MgZr3Ir2NiIn2 [Amm2] by AM05 → computed band-gap energy 0.0 eV
Pd3NiGe4 [Pm] by DFT-LDA → density of states within about 0.2 eV of the Fermi energy 0.327 states/eV per atom
CoNi3 [P-6m2] by HSE06 hybrid DFT → computed band-gap energy 0.0 eV
HBr phase III [Cmc21], +2.4% biaxial strain in the (001) plane by HSE06@PBE → computed minimum vertical band gap 5.940 eV
C8H18N2Te4 [C2/m] by r²SCAN+D3(BJ)-ATM → harmonic mean of the directional hole effective masses 0.866 m₀
CdHgS2 [Pna21], +0.75% biaxial strain parallel to (001) by HSE06 hybrid DFT → electron effective mass m* 0.12 m₀
CaAl2Sb [P4/mmm] by RPA@r²SCAN → ΔEf -0.2 eV per atom
HfSiC2 [Pmm2] by rev-vdW-DF2 → density of states within about 0.2 eV of the Fermi energy 0.380 states/eV per atom, mean carrier speed at the Fermi energy 5.803 10⁵ m/s
CrPd3 [I4/mmm], -2.4% biaxial strain in the (001) plane by r2SCAN meta-GGA (remark: doubtful) → average volume per atom 15 Å³ per atom
Rb2MnFeC6N6 [Fm-3m], uniaxial [111] strain of +1% by PET-OMat-S (machine-learned potential) → average volume per atom 16 Å³ per atom
Bi2Te2ICl [P3m1] by r²SCAN-L → harmonic mean of the directional hole effective masses 1.301 m₀
TaW4Mo4 [I4/mmm] by HSE06 hybrid DFT → density of states within about 0.2 eV of the Fermi energy 0.358 states/eV per atom